Relaxed structures from a DFT study of O3 adsorbed on a free monolayer of MoSe2

They can include metastable forms and reference structures, such as a clean host or a free molecule. Learned potentials proposed many of the starting structures, and made any amorphous part.

A slab (Mo16O3Se32), relaxed in r2SCAN+rVV10 with the first atom held:
51
Lattice="13.2216 0 0 -6.6108 11.4502 0 0 0 20" pbc="T T F"
Se 1.653 0.954 5
Se 8.265 0.95 5.003
Se 11.57 0.949 5.005
Se 4.959 0.95 5.002
Se 0 3.811 5.007
Se 3.306 3.814 5.004
Se 6.611 3.813 5.004
Se 9.918 3.813 5.004
Se -1.652 6.674 5.005
Se 1.653 6.675 5.005
Se 4.957 6.675 5.001
Se 8.265 6.674 5.004
Se -3.303 9.537 5.002
Se 0 9.536 5.003
Se 3.307 9.538 5.003
Se 6.609 9.539 5.004
Mo 0 1.901 6.662
Mo 3.307 1.905 6.659
Mo 6.611 1.904 6.659
Mo 9.918 1.904 6.659
Mo -1.652 4.766 6.662
Mo 1.653 4.766 6.662
Mo 4.958 4.767 6.661
Mo 8.265 4.766 6.661
Mo -3.304 7.629 6.661
Mo 0.001 7.629 6.661
Mo 3.307 7.63 6.66
Mo 6.608 7.625 6.659
Mo -4.953 10.499 6.657
Mo -1.651 10.491 6.66
Mo 1.652 10.49 6.658
Mo 4.956 10.493 6.665
Se 1.657 0.948 8.315
Se 8.265 0.949 8.316
Se 4.959 0.95 8.316
Se 11.566 0.952 8.322
Se 0.001 3.811 8.319
Se 3.306 3.812 8.317
Se 6.611 3.812 8.317
Se 9.917 3.811 8.318
Se -1.651 6.675 8.318
Se 1.654 6.676 8.318
Se 4.958 6.676 8.318
Se 8.265 6.674 8.317
Se -3.304 9.539 8.316
Se 0.001 9.538 8.317
Se 3.301 9.538 8.318
Se 6.616 9.539 8.296
O 5.359 9.482 10.946
O 6.827 11.071 10.977
O 6.396 9.985 11.486

A slab (Mo16O3Se32), relaxed in r2SCAN+rVV10 with the first atom held:
51
Lattice="13.2216 0 0 -6.6108 11.4502 0 0 0 20" pbc="T T F"
Se 1.653 0.954 5
Se 4.962 0.953 5.002
Se 8.264 0.953 5.004
Se 11.568 0.953 5.003
Se 0.001 3.818 5.003
Se 3.307 3.82 5.001
Se 6.611 3.817 5.005
Se 9.917 3.816 5.006
Se -1.651 6.68 5.004
Se 1.654 6.679 5.006
Se 4.958 6.679 5.006
Se 8.263 6.679 5.005
Se -3.303 9.54 5.002
Se 0.002 9.541 5.005
Se 3.306 9.541 5.006
Se 6.609 9.539 5.001
Mo -0.002 1.91 6.659
Mo 3.31 1.913 6.656
Mo 6.612 1.907 6.661
Mo 9.916 1.906 6.661
Mo -1.651 4.772 6.66
Mo 1.654 4.769 6.661
Mo 4.958 4.771 6.662
Mo 8.264 4.771 6.661
Mo -3.304 7.633 6.661
Mo 0.001 7.633 6.662
Mo 3.306 7.633 6.663
Mo 6.611 7.634 6.662
Mo -4.96 10.489 6.656
Mo -1.652 10.496 6.661
Mo 1.654 10.496 6.662
Mo 4.96 10.496 6.661
Se 1.658 0.951 8.287
Se 4.96 0.954 8.317
Se 8.264 0.954 8.318
Se 11.567 0.954 8.318
Se 0 3.819 8.317
Se 3.305 3.814 8.318
Se 6.611 3.816 8.318
Se 9.918 3.816 8.317
Se -1.652 6.679 8.318
Se 1.653 6.678 8.319
Se 4.959 6.679 8.319
Se 8.264 6.679 8.318
Se -3.304 9.541 8.317
Se 0.001 9.541 8.318
Se 3.307 9.542 8.319
Se 6.613 9.544 8.318
O 0.646 0.298 11.021
O 1.724 2.175 11.014
O 0.635 1.553 11.237

A slab (Mo16O3Se32), relaxed in r2SCAN+rVV10 with the first atom held:
51
Lattice="13.2216 0 0 -6.6108 11.4502 0 0 0 20" pbc="T T F"
Se 1.653 0.954 5
Se 4.962 0.954 5.002
Se 8.264 0.954 5.004
Se 11.568 0.954 5.003
Se 0.001 3.819 5.003
Se 3.307 3.821 5.001
Se 6.611 3.818 5.005
Se 9.917 3.817 5.006
Se -1.652 6.681 5.005
Se 1.654 6.68 5.006
Se 4.958 6.68 5.006
Se 8.263 6.68 5.006
Se -3.303 9.54 5.003
Se 0.002 9.541 5.006
Se 3.306 9.542 5.007
Se 6.609 9.54 5.002
Mo -0.002 1.91 6.659
Mo 3.31 1.914 6.656
Mo 6.612 1.908 6.661
Mo 9.916 1.907 6.661
Mo -1.651 4.773 6.661
Mo 1.654 4.77 6.661
Mo 4.958 4.772 6.662
Mo 8.264 4.772 6.662
Mo -3.304 7.634 6.661
Mo 0.001 7.633 6.662
Mo 3.306 7.634 6.663
Mo 6.611 7.634 6.662
Mo -4.96 10.49 6.657
Mo -1.652 10.496 6.661
Mo 1.654 10.497 6.662
Mo 4.96 10.497 6.661
Se 1.658 0.953 8.288
Se 4.96 0.955 8.317
Se 8.264 0.955 8.319
Se 11.567 0.955 8.318
Se 0 3.82 8.318
Se 3.305 3.814 8.318
Se 6.611 3.817 8.318
Se 9.918 3.817 8.317
Se -1.652 6.68 8.319
Se 1.653 6.678 8.319
Se 4.958 6.68 8.319
Se 8.264 6.68 8.318
Se -3.304 9.541 8.317
Se 0.001 9.542 8.318
Se 3.307 9.543 8.319
Se 6.613 9.544 8.319
O 0.623 0.339 11.013
O 1.736 2.195 11.026
O 0.633 1.593 11.232

A slab (Mo16O3Se32), relaxed in r2SCAN+rVV10 with the first atom held:
51
Lattice="13.2216 0 0 -6.6108 11.4502 0 0 0 20" pbc="T T F"
Se 1.653 0.954 5
Se 4.962 0.954 5
Se 8.266 0.955 5.004
Se 11.57 0.955 5.004
Se -0.002 3.816 4.998
Se 3.307 3.817 4.997
Se 6.616 3.816 4.998
Se 9.918 3.817 5.003
Se -1.651 6.679 5.003
Se 1.654 6.683 5
Se 4.961 6.683 5
Se 8.266 6.679 5.003
Se -3.304 9.542 5.003
Se 0.003 9.543 5.002
Se 3.307 9.544 5.003
Se 6.612 9.543 5.002
Mo 0.003 1.91 6.658
Mo 3.307 1.906 6.656
Mo 6.612 1.91 6.658
Mo 9.918 1.909 6.66
Mo -1.651 4.771 6.659
Mo 1.648 4.773 6.654
Mo 4.967 4.772 6.654
Mo 8.265 4.771 6.659
Mo -3.304 7.634 6.659
Mo 0.002 7.635 6.658
Mo 3.307 7.634 6.658
Mo 6.612 7.635 6.658
Mo -4.958 10.497 6.658
Mo -1.649 10.497 6.658
Mo 1.654 10.497 6.659
Mo 4.96 10.497 6.659
Se 1.653 0.953 8.315
Se 4.961 0.953 8.315
Se 8.264 0.956 8.316
Se 11.572 0.956 8.316
Se 0.005 3.818 8.316
Se 3.307 3.822 8.285
Se 6.61 3.818 8.316
Se 9.918 3.817 8.316
Se -1.65 6.68 8.315
Se 1.654 6.681 8.314
Se 4.96 6.681 8.314
Se 8.265 6.68 8.315
Se -3.304 9.543 8.314
Se 0.002 9.542 8.316
Se 3.307 9.543 8.316
Se 6.612 9.542 8.316
O 2.212 3.27 11.02
O 4.376 3.263 11.011
O 3.293 2.632 11.234
